Simulation summary

With GFN1-xTB (tight binding), we obtain for InGa3P3As (R3m) (-1% biaxial strain in the (0001) plane) a frequency of the lowest Γ-point optical mode (negative values denote imaginary frequencies) of 33.13 cm⁻¹.

With DFT-r2SCAN, we obtain for Ta$_2$SiC (P6$_3$/mmc, no. 194) a ρ$_{calc}$ of 12.17 g/cm3, a nearest-neighbor distance averaged over all atoms of 2.313 Å, a lattice parameter a of 3.215 Å, a c of 12.26 Å and a mean bond length between the Si site and its 12 nearest neighbours of 2.927 Å.

Calculations on RhCu2In (P4/mmm) (-1.2% uniaxial strain along [001]) with DFT-PBEsol yield a calculated band gap E$_g$ of 0.00 eV.

Calculations on Cu$_2$Mo (I4/mmm, no. 139) with PET-OMat-S (machine-learned potential) yield a frequency of the lowest Γ-point optical mode (negative values denote imaginary frequencies) of 142.8 cm⁻¹.

With DD-RSH-CAM, we obtain for BeCdSSe (Cm, no. 8) a calculated band gap E$_g$ of 2.87 eV.

Calculations on Mn$_4$ZnS$_2$Te$_3$ (R3m, no. 160) with PET-OMat-S (machine-learned potential) yield an elastic modulus C$_{44}$ of 10.94 GPa, a Poisson's ratio (Voigt–Reuss–Hill average) of 0.337, a polycrystalline P-wave velocity of 3.516 km/s, an aggregate shear-wave velocity V$_S$ of 1.745 km/s and a Debye temperature derived from elastic moduli of 194.1 K.

Calculations on TiCuGe (I4/mmm, no. 139) with DFT-PBEsol yield a density of states within about 0.2 eV of the Fermi energy of 0.367 states/eV per atom, a modulus of rigidity (Hill average) of 82.20 GPa, an aggregate Young's modulus Y (VRH) of 208.4 GPa, an elastic modulus C$_{11}$ of 235.3 GPa, an elastic modulus C$_{12}$ of 120.9 GPa and an elastic modulus C$_{13}$ of 86.54 GPa.

With DFT-r2SCAN, we obtain for Ag$_3$CuGe$_2$S$_4$Te$_2$ (P1, no. 1) a ρ$_{calc}$ of 5.278 g/cm3, a nearest-neighbor distance averaged over all atoms of 2.370 Å, a lattice parameter a of 6.915 Å, a lattice parameter b of 6.977 Å, a c of 7.191 Å and a mean nearest-neighbour (NN) distance of silver for a coordination number of 4 of 2.617 Å.

With DFT-PBEsol, we obtain for AgBa$_2$ (R-3m, no. 166) a ρ$_{0λ}$ averaged over transport directions of 22.69 10⁻¹⁶ Ω m², a ρ$_{0λ}$ within the basal plane of 23.14 10⁻¹⁶ Ω m², a ρλ along the c-axis of 21.83 10⁻¹⁶ Ω m², a Poisson's ratio (Voigt–Reuss–Hill average) of 0.311, a polycrystalline P-wave velocity of 2.000 km/s and an aggregate shear-wave velocity V$_S$ of 1.047 km/s.

With DFT (LDA), we obtain for beta-BeO (+2% uniaxial strain along [110]) a calculated band gap E$_g$ of 7.23 eV. Experimentally, unstrained BeO (P63mc) has a band gap of 10.59 eV (ground-state structure, not zinc-blende).

With DFT-r2SCAN, we obtain for CdHgZn3S5 (Imm2) an effective mass of electrons of 0.16 m0.

Calculations on ZrAl3-type InPd$_3$ (I4/mmm, no. 139) (+1% biaxial strain in the (100) plane) with PET-MAD-S 1.6 (machine-learned potential) yield a strain-induced change in total energy of 1.577 meV atom⁻¹ and an average in-plane stress (tensile positive) of 1.506 GPa.